Calculated properties

Calculations on BaI2Na4S2 [P4/mmm] with PET-OMat-S (machine-learned potential) yield a G_VRH of 8.35 GPa, a VRH Young's modulus of 21.76 GPa, an elastic constant C11 of 33.78 GPa, an elastic constant C12 of 15.61 GPa, an elastic constant C13 of 11.25 GPa and an elastic constant C33 of 24.63 GPa.
Calculations on SnGe2O6 [C2] with GGA-PBE yield a G_VRH of 16.90 GPa, a VRH Young's modulus of 42.54 GPa, a Voigt-Reuss-Hill Poisson ratio ν_VRH of 0.258, a polycrystalline longitudinal sound velocity of 3.495 km s⁻¹, a polycrystalline shear wave velocity of 1.995 km s⁻¹ and a Debye temperature from elastic constants of 263.9 K.
Calculations on Hf2TaC3 [Immm] with PET-OMAD-S (machine-learned potential) yield a G_VRH of 172.5 GPa, a VRH Young's modulus of 422.9 GPa, a Voigt-Reuss-Hill Poisson ratio ν_VRH of 0.226, a polycrystalline longitudinal sound velocity of 5.997 km s⁻¹, a polycrystalline shear wave velocity of 3.568 km s⁻¹ and a Debye temperature from elastic constants of 517.7 K.
With PET-MAD-S 1.6 (machine-learned potential), we obtain for Al3As3In2Sb2 [Cm] a G_VRH of 28.45 GPa, a VRH Young's modulus of 72.91 GPa, a maximum zone-centre vibrational frequency of the computational cell of 344.8 cm-1, an energy of mixing ΔE_mix (reference states: In5As3Sb2 and Al5As3Sb2, both in space group Cm) of 14.95 meV/atom, a Voigt-Reuss-Hill Poisson ratio ν_VRH of 0.282 and a Vickers hardness predicted by an empirical model of 4.295 GPa.